With HSE06-D3(BJ)//r2SCAN+rVV10, we obtain for the reaction H2O(g) → OH* + H* (dissociative adsorption; OH goes to the Ga atom and H to the As atom) at two bonded surface atoms (bare Ga and bare As) on bare GaAs(110) (periodic surface cell, 1.35 nm²) (remark: not checked against measurements) an adsorption energy before reaction (negative if bound) of -0.92 eV, a reaction energy (from the separated reactants to the product) of 0.06 eV and a reaction energy (from the separated reactants to the product, at the best site found) of -0.45 eV.
Calculations on Al on In's site next to Mo on In's site in bixbyite In2O3 [Ia-3] (charge +3, C1 symmetry, local vibrational mode: the 3rd highest of 3 found about its light atoms, mostly of atoms other than the defect's Al, in a phonon gap) with r2SCAN meta-GGA (remark: its lab check passed, but had no case like this; the structure may be metastable in r2SCAN; further local modes may be missing; may lie within the host's longitudinal optical band) yield a harmonic wavenumber of 270 cm-1.
With r2SCAN+rVV10, we obtain for Ru(EtCp)2 adsorbed on hydroxylated wurtzite ZnO(0001), with 5.6 bridging OH per nm² (coverage 0.92 per nm², intact) (remark: not checked against measurements; the slab has an unscreened polarization field) an adsorption energy (negative if bound) of -1.16 eV.
With HSE06 ΔSCF on r2SCAN+rVV10 geometries, we obtain for a C atom (in C3H9Si; bonded to 3 H and Si; one of 3 alike) of reacted SiMe3Cl (split into C3H9Si (on O) and Cl (on La)) on hydroxylated hexagonal La2O3(0001), with 10.0 OH per nm² (coverage 0.83 per nm²) (remark: not checked against measurements; one of several forms of this termination; the surface is metastable, as it has a lower form; other products may be lower; a little less sure, as it converged slowly) a core-level C 1s binding-energy shift (relative to C bonded to 3 H and Si in gaseous SiMe3Cl) of -2.29 eV.
With HSE06 hybrid DFT, we obtain for near-interface Al vacancy in Al2O3/Al0.25Ga0.75N(0001) (d = 0.8 Å from interface 1 into Al0.25Ga0.75N, (0001) Ga-face of Al0.25Ga0.75N abutting Al2O3, NN: 3 N + 1 O) (remark: one site in one model; this method missed its lab check) a vertical level above valence band of Al0.25Ga0.75N (charge -2 to -3) of 3.23 eV, a relaxation energy after the vertical transition (charge -2 to -3) of 0.84 eV, a vertical level above valence band of Al0.25Ga0.75N (charge -3 to -2) of 1.72 eV, a relaxation energy after the vertical transition (charge -3 to -2) of 0.66 eV and a mass-weighted displacement ΔQ between the charge states (-2/-3) of 1.6 amu^½ Å.
Calculations on La on Sn's site in rutile SnO2 [P42/mnm] (charge -1, no free-carrier scattering, 1e20 defects/cm³, averaged over directions) with r2SCAN + T-matrix and Boltzmann transport (remark: this method missed its lab check on dopants that give free carriers; the defect's scattering is probably a little low) yield a reduction of the lattice thermal conductivity at 300 K of 36 % and an added thermal resistivity at 300 K of 12 m K/kW.
With harmonic transition-state theory on RPBE//rev-vdW-DF2, we obtain for the reaction Ru(chd)(CO)3* → Ru(cyclo[CH2CHCHCHCHCH])(CO)3* + H* on Ru(10-15) (chd: 1,3-cyclohexadiene) (remark: the barrier may be far too high, as the path may not begin at the reactant's lowest pose; it probably has a faster way to split) a log10 of the forward rate constant in s⁻¹ (200 °C) of -4.2, a log10 of the forward rate constant in s⁻¹ (300 °C) of -1.3 and a log10 of the forward rate constant in s⁻¹ (400 °C) of 0.7.
Calculations on an unsupported 1.24-nm-thick nanosheet with (111) faces, made of cubic copper (Cu) [#225] (slab of 6 atomic layers, ordered Cl adlayer (9 atoms/nm²) on the top surface) with RPBE on rescaled r2SCAN geometries yield a density of states at the Fermi level (per atom of the conductor) of 0.351 states/(eV atom).
With r2SCAN with half a core hole, we obtain for an O atom (neighbours Ga at 1.83 Å (which has 4 O), Ga at 1.85 Å (4 O), Ga at 1.85 Å (4 O)) in amorphous-phase Ga2O3 (quenched sample no. 8, free of defects, convolved with a 1 eV broadening function, energies calibrated on the observed peak of ZnO) (remark: not checked against measurements; a learned potential made the glass) a peak cross-section of the O K-edge absorption (1st of 4 peaks) of 1.08 Mb, a peak cross-section of the O K-edge absorption (2nd of 4 peaks) of 1.26 Mb, a peak cross-section of the O K-edge absorption (3rd of 4 peaks) of 1.25 Mb and a peak cross-section of the O K-edge absorption (4th of 4 peaks) of 0.45 Mb.
Calculations on an O atom (bonded to 2 In and 1 Ga; 3.16 Å from the defect) at an O vacancy (charge +2; the missing O was bonded to 4 In; nearest metals In at 2.1 Å, In at 2.2 Å, In at 2.2 Å, In at 2.2 Å and Ga at 3.4 Å) in a-In-Ga-O (cation ratio In:Ga = 1:1) with HSE06 on r2SCAN geometries (remark: such values missed their lab check; a learned potential made the glass) yield a quadrupole coupling C_Q of ¹⁷O of 5.55 MHz.
With harmonic transition-state theory on optB88-vdW//rev-vdW-DF2, we obtain for MoCl4(ads) → MoCl3(ads) + Cl(ads) on Si-terminated Mo3Si(110), CH3-precovered at 7.4 nm⁻² (cell cross-section 1.35 nm^2) (remark: the same calculation in rev-vdW-DF2 missed its lab check on clean surfaces' barriers; the layer has a lower arrangement that the search missed; the layer rearranges into a higher form than its reference, and a lower one may exist; may be too fast, as any rise to the separated fragments isn't counted) a log10 of the forward rate constant in s⁻¹ (200 °C) of -6.5, a log10 of the forward rate constant in s⁻¹ (300 °C) of -3.8, a log10 of the forward rate constant in s⁻¹ (400 °C) of -1.9 and a log10 of the reaction probability per collision from the gas (300 °C, if the layer doesn't block it) of -16.2.
Calculations on the reaction O-H* + BEt3 → O-BEt2* + C2H6 (first ligand exchange) on hydroxylated α-phase Al2O3(0001) at 15.3 bridging OH per nm² (slab area 1.37 nm² per cell) with r2SCAN+rVV10 (remark: other bonds change too; charges from the smooth valence density) yield a Bader charge of the reacting H atom at the transition state of 0.55 e, a Bader charge of the reacting B atom at the transition state of 1.97 e and a Bader charge of the reacting C atom at the transition state of -0.46 e.
Calculations on CH3 adsorbed on the silicon-terminated (112) face of tetragonal WSi2 already covered with 18.5 tungsten atoms per square nanometer (cell cross-section 1.24 nm^2) with RPBE//rev-vdW-DF2 (remark: the same calculation in rev-vdW-DF2 missed its lab check on clean surfaces; the layer is metastable) yield an adsorption energy (negative if bound) of -2.65 eV and a change in adsorption energy from the clean surface (positive if weaker) of -0.11 eV.
With HSE06 ΔSCF on r2SCAN+rVV10 geometries, we obtain for an N atom (bonded to H and 2 C, and to Ge of the surface) of intact adsorbed HNMe2 on bare Ge(100), with buckled dimers (p(2×2)) (coverage 0.78 per nm²) a core-level N 1s binding energy (from the vacuum level of the adsorbate-free surface, calibrated to one measured line) of 405.71 eV.
Calculations on the reaction of H2O2 with Sn(OH)3–OSn(OH)3 (model compound for SnO2) in water that cleaves the Sn–O linkage but not the reagent's O–O bond (with 3 more explicit water molecules and 1 mol dm⁻³ etchant, entering group attaches to the metal first, not the most favourable route found) with LC-ωPBE-D3(BJ)/SMD//B3LYP-D4 (remark: this method missed its lab check; rough, as a constrained structure stands in for a saddle; the metal has fewer neighbors than in many solids, so may react far more easily than its film; the metal may hold too few waters; ωB97M-V's barriers on metals are below measured ones; forms with a further bridge, which can be much lower, were left out) yield a Gibbs energy barrier at 25 °C (largest rise from the reactants or any minimum reached first) of 45.6 kJ/mol.
With HSE06 on r2SCAN geometries, we obtain for an O atom (bonded to 2 In and 1 Ga; 3.11 Å from the defect) at an O vacancy with one H 2.4 Å away (charge -1; as H on metal; the missing O was bonded to 1 Ga and 2 Zn; the metals nearest to the vacant site are Zn at 1.5 Å, Ga at 1.6 Å, Zn at 1.6 Å, Zn at 3.5 Å and Ga at 3.6 Å) in amorphous InGaZnO4 of low density (5.24 g/cm³) (remark: such values missed their lab check; a learned potential made the glass; metals trap two of the electrons, and in HSE06 such forms are almost never as stable as charge +1) a quadrupole coupling C_Q of ¹⁷O of 4.55 MHz.
With r2SCAN+rVV10, we obtain for the ligand transfer F* + Zn(C2H5)2 → C2H5* + ZnF(C2H5), which hands C2H5 to a top Zr atom (originally bonded to 5 F and 3 O) on fluorinated monoclinic ZrO2(-111) surface at a F coverage of 18.0 nm⁻² (1.33 nm^2 surface supercell) (remark: the starting site has a lower form; the surface is metastable, as it has a lower form) a length of the new C-Zr bond in the product of 2.22 Å.
Calculations on CH4 on anatase TiO2(001) after fluorination, bearing 4.7 terminal F per square nanometre (adsorbed as the whole molecule, 0.78 per square nanometre) with rev-vdW-DF2//r2SCAN+rVV10 (remark: not checked against measurements; the real surface's reconstruction is left out) yield an adsorption energy (negative if bound) of -0.13 eV.
Calculations on an ordered monolayer of the phosphonic acid C12H27O3P (R-PO(OH)2 → RPO3H* + ½ H2, R = dodecyl) on bare (100)-oriented TiC surface (coverage 3.06 molecules nm⁻², 2 per surface cell) with rev-vdW-DF2 (remark: this kind of calculation missed its lab check; such changes were mostly too negative) yield a change in work function on coating of -0.24 eV.
With optB88-vdW//rev-vdW-DF2, we obtain for H loss from adsorbed (CH3)3CNH2 to give CH3C(CH2)(CH3)NH2* and H* on Ir(111) after preadsorption of 1.9 C5H5 per nm² (cell cross-section 1.61 nm^2) (remark: the same calculation in rev-vdW-DF2 missed its lab check on clean surfaces' barriers; the layer has a lower arrangement that the search missed) an activation barrier from the adsorbed reactant of 0.99 eV.
With RPBE//rev-vdW-DF2, we obtain for the reaction ZrF4* + SiI3* → ZrF3* + SiFI3* on Si-terminated ZrSi2(021) (axes c < a < b) (remark: further bonds break past the saddle) an activation barrier from the separately adsorbed reactants of 0.85 eV.
Calculations on the reaction B-O-H* + InMe3 → B-O-InMe2* + CH4 (next cycle's ligand exchange; following O-H* + BCl3 → O-BCl2* + HCl and then O-BCl2* + H2O → O-BCl(OH)* + HCl and then O-BCl(OH)* + H2O → O-B(OH)2* + HCl; the grafted B is bonded to one O of the surface) on α-cristobalite SiO2(101) with a single-silanol density of 4.9 nm⁻² (slab area 1.63 nm² per cell) with transition-state theory on RPBE//r2SCAN+rVV10 (remark: r2SCAN+rVV10 missed its lab check on barriers) yield a log10 of the rate of crossing the barrier in s⁻¹ (from the gas at 1 Torr, per free site, 100 °C) of -9.5, a log10 of the rate of crossing the barrier in s⁻¹ (from the gas at 1 Torr, per free site, 200 °C) of -7.6, a log10 of the rate of crossing the barrier in s⁻¹ (from the gas at 1 Torr, per free site, 300 °C) of -6.3 and a log10 of the rate of crossing the barrier in s⁻¹ (from the gas at 1 Torr, per free site, 400 °C) of -5.4.
Calculations on solid Mn(hmds)2(thf)2 (molecular crystal, space group P21/c, 4 formula units per primitive cell) with r2SCAN-D4//rev-vdW-DF2 (remark: the same calculation in rev-vdW-DF2 missed its lab check on differences between like compounds) yield a static sublimation energy (no vibrations) of 135.7 kJ/mol, a sublimation enthalpy at 298 K (estimated as the static energy minus 2RT) of 130.7 kJ/mol and a D4 dispersion part of the static sublimation energy of 95.3 kJ/mol.
With HISS, we obtain for a pair made of a Si-on-N antisite defect and the H interstitial in beta-silicon nitride (N site with 3 Si ligands, mean bond length 1.73 Å, net spin moment 0 μB when the charge is +2 and 1 μB when it is +1, metastable geometry at charge +1) (remark: one charge is never the lowest (negative U); the pair isn't bound at some charges; such values missed their lab check) a relaxation energy (charge +2, from the geometry of charge +1) of 1.62 eV, a Huang Rhys factor (charge +2, from the geometry of charge +1) of 23, an effective phonon energy (charge +2, along the +2/+1 configuration coordinate) of 67 meV, a relaxation energy (charge +1, from the geometry of charge +2) of 1.15 eV, a Huang Rhys factor (charge +1, from the geometry of charge +2) of 26 and an effective phonon energy (charge +1, along the +2/+1 configuration coordinate) of 39 meV.
Calculations on a Ga atom (bonded to 6 O; to 5 O without the defect; 2.45 Å from the defect) at interstitial H (charge +1; as a hydroxyl; nearest metals Zn at 2.3 Å, Ga at 2.5 Å, Zn at 2.5 Å, In at 2.7 Å and Ga at 2.9 Å) in amorphous indium gallium zinc oxide with an atomic ratio of In:Ga:Zn = 2:1:2 with LAK on r2SCAN geometries (remark: such values missed their lab check; a learned potential made the glass) yield a quadrupole coupling C_Q of ⁷¹Ga of -12.2 MHz.
With PW6B95-D3(BJ)//ωB97X-D3(BJ), we obtain for the gas-phase protolysis Si(CH3)3(N(CH3)2) + CH3C(O)OH → Si(CH3)3(OC(CH3)(O)) + HN(CH3)2 a reaction enthalpy at 298 K of -51.3 kJ/mol.
Calculations on the reaction Rh(acac)3* → Rh(acac)2* + acac* on Rh(211) precovered with 0.6 CH3 per nm² (1.78 nm² cell, acac: acetylacetonate) with optB88-vdW//rev-vdW-DF2 (remark: the same calculation in rev-vdW-DF2 missed its lab check on clean surfaces' barriers; DFT didn't follow the whole path; the clean surface's value is doubtful) yield an energy of the transition state less that on the clean surface, both relative to the gas of -0.15 eV.
With optB88-vdW//rev-vdW-DF2, we obtain for the loss of one H atom from adsorbed Hf(NH2)F4 to the Hf/N-terminated HfN(100) surface, leaving Hf(NH)F4* and H* (remark: this method puts whole depositions too far uphill) a reaction energy (each species adsorbed separately) of -0.45 eV.
With LAK on r2SCAN geometries, we obtain for a Zn atom (bonded to 5 O; 3.37 Å from the defect) at an O vacancy holding one H (charge +1; as H on metal; the missing O was bonded to 1 In, 1 Ga and 2 Zn; nearest metals Zn at 1.8 Å, Zn at 1.9 Å, In at 2.2 Å, Ga at 2.3 Å and Zn at 3.4 Å) in amorphous indium gallium zinc oxide with an atomic ratio of In:Ga:Zn = 2:1:3 (remark: such values missed their lab check; a learned potential made the glass) a quadrupole coupling C_Q of ⁶⁷Zn of -20.4 MHz.
With r2SCAN meta-GGA, we obtain for an O vacancy near the interface of the (001) face of monoclinic ZrO2 on amorphous SiO2 (z = 1.9 Å into a-SiO2 (z = 0 at interface 2), bonding neighbors: 2 Si) (remark: one site in one model; not converged with the cell's size; the same calculation in HSE06 missed its lab check) a transition level above valence band of monoclinic ZrO2 (+2/0) of 2.01 eV.
With rev-vdW-DF2, we obtain for an ordered monolayer of the thiol C6HF5S (R-SH → RS* + ½ H2, R = pentafluorophenyl) on bare (110)-oriented NiAl surface (coverage 3.46 molecules nm⁻², 2 per surface cell) (remark: this kind of calculation missed its lab check; such changes were mostly too negative) a change in work function on coating of 0.26 eV.
With LAK on r2SCAN geometries, we obtain for rutile GeO2 (P42/mnm) doped with W on 4.17% of the Ge sites (1.5×10²¹ cm⁻³) (neutral dopants repeated periodically, r2SCAN lattice constants of the undoped host, site symmetry mmm (D2h), SOC neglected) (remark: not checked against measurements; another form is close in energy, and other methods may prefer it) a share of the conduction band edge on W of 0.7 % and a spin splitting of the conduction band edge (minority minus majority) of 0.022 eV.